Calculated properties

[r2SCAN + SOC] NbSb3O8 (Pc): valence spin splitting = 5 meV, conduction spin splitting = 0.00 meV, conduction spin splitting coefficient α = 0.05 eV Å